Computed values

scandium palladium aluminum silicide Sc3Pd2Al3Si (P-62m) | PBEsol | density of states within about 0.2 eV of the Fermi energy: 0.430 states/eV per atom | isotropic shear modulus μ (Hill approximation): 59.19 GPa | aggregate Young's modulus Y (VRH): 150.6 GPa | elastic constant C11: 195.7 GPa | elastic constant C12: 68.60 GPa | elastic constant C13: 81.00 GPa
hcp Cd, P = 6 GPa | r²SCAN (remark: doubtful: the k-mesh, or the interpolation on it, may be too coarse) | density of states within about 0.2 eV of the Fermi energy: 0.269 states/eV per atom | mean Fermi velocity ⟨vF⟩: 11.93 10⁵ m/s | isotropically averaged Drude plasma energy: 8.356 eV | intraband plasma frequency ωp (E ∥ ab): 7.233 eV | c-axis Drude plasma frequency: 10.24 eV | product of resistivity and electron mean free path, averaged over directions: 10.45 10⁻¹⁶ Ω m²
manganese tin sulfide MnSnS4 (P2/m), sheared by +4.5% between the [010] and [001] axes | optB88-vdW | density of states within about 0.2 eV of the Fermi energy: 0.147 states/eV per atom | spin polarization near the Fermi level: -9.55 % | largest on-site spin moment: 2.875 μ_B
FeSi (Pm-3m), +1% biaxial strain in the (110) plane | LDA (remark: doubtful: the average over energy may be far from the value at the Fermi level itself, and can even change the other way) | density of states within about 0.2 eV of the Fermi energy: 0.368 states/eV per atom
Ta-Pt-Sn compound TaPt6Sn (P4/mmm) | PBEsol | density of states within about 0.2 eV of the Fermi energy: 0.538 states/eV per atom | isotropic shear modulus μ (Hill approximation): 76.19 GPa | aggregate Young's modulus Y (VRH): 207.2 GPa | elastic constant C11: 355.1 GPa | elastic constant C12: 201.7 GPa | elastic constant C13: 192.9 GPa
CoNiAgAl (Pmm2) | r²SCAN | density of states within about 0.2 eV of the Fermi energy: 0.536 states/eV per atom | mean Fermi velocity ⟨vF⟩: 4.295 10⁵ m/s | spin polarization near the Fermi level: -47.84 % | largest on-site spin moment: 1.784 μ_B
rutile-type IrO2, uniaxial strain ε = -1% along [100] | PBEsol | density of states within about 0.2 eV of the Fermi energy: 0.474 states/eV per atom | strain energy: 0.308 meV per atom | stress along the uniaxial loading direction (positive for tension): -0.953 GPa
Y-Zn-Al compound Y2Zn3Al (Cm) | PBEsol | density of states within about 0.2 eV of the Fermi energy: 0.559 states/eV per atom | isotropic shear modulus μ (Hill approximation): 48.43 GPa | aggregate Young's modulus Y (VRH): 119.8 GPa | isotropically averaged Drude plasma energy: 3.444 eV | product of resistivity and electron mean free path, averaged over directions: 18.23 10⁻¹⁶ Ω m² | Poisson's ratio from the Hill-averaged bulk and shear moduli: 0.237
palladium nickel germanide PdNiGe (P4/nmm), -1.5% biaxial strain parallel to (110) | HSE12s | density of states within about 0.2 eV of the Fermi energy: 0.127 states/eV per atom | strain energy: 6.673 meV per atom | mean biaxial stress (tension positive): -5.564 GPa
Hf2MoCu (Fm-3m), on the lattice of Hf2MoPd | HSE06 | density of states within about 0.2 eV of the Fermi energy: 0.548 states/eV per atom | mean Fermi velocity ⟨vF⟩: 5.083 10⁵ m/s
Zr-Zn-In compound Zr3Zn2In (P4/mmm) | HSE06 | density of states within about 0.2 eV of the Fermi energy: 0.686 states/eV per atom | isotropic shear modulus μ (Hill approximation): 42.45 GPa | aggregate Young's modulus Y (VRH): 111.9 GPa | elastic constant C11: 128.6 GPa | elastic constant C12: 97.75 GPa | elastic constant C13: 82.15 GPa
La-Hf-Cu compound LaHfCu2 (P4/mmm), at the lattice parameters of LaHfRh2 | r²SCAN | density of states within about 0.2 eV of the Fermi energy: 0.939 states/eV per atom | mean Fermi velocity ⟨vF⟩: 3.941 10⁵ m/s | isotropically averaged Drude plasma energy: 5.261 eV | intraband plasma frequency ωp (E ∥ ab): 5.431 eV | c-axis Drude plasma frequency: 4.903 eV | product of resistivity and electron mean free path, averaged over directions: 9.695 10⁻¹⁶ Ω m²
Au2CNV4 (P-3m1) | r²SCAN | density of states within about 0.2 eV of the Fermi energy: 0.618 states/eV per atom
Sr2MnO2Cl2 (I4/mmm), +1.6% uniaxial strain along [001] | PBEsol | density of states within about 0.2 eV of the Fermi energy: 0.322 states/eV per atom | spin polarization near the Fermi level: -71.46 % | largest on-site spin moment: 3.474 μ_B | strain energy: 0.810 meV per atom | stress along the uniaxial loading direction (positive for tension): 0.898 GPa
Sc-Ag compound Sc2Ag3 (I4/mmm), P = 7.5 GPa | optB88-vdW | density of states within about 0.2 eV of the Fermi energy: 0.690 states/eV per atom
barium iridium palladium oxide BaIrPdO6 (P312) | LDA | density of states within about 0.2 eV of the Fermi energy: 0.616 states/eV per atom | spin polarization near the Fermi level: 6.37 % | largest on-site spin moment: 1.033 μ_B